compound, space group, theory, remark, result
Ca2GeS4Sr, P2_1/c, DFT-r2SCAN, -, volume 24 Å^3/atom
Cs3O16Ti8, Cm, DFT-r2SCAN, the magnetic order is undecided, net magnetic moment μ 0.0 μB/atom
Pt3Ta(12-2), P2_1/m, DFT-r2SCAN, -, work function 5.1 eV
CuMg2ScSe4, Cm, DFT-r2SCAN, -, formation energy from the elements -1.3 eV per atom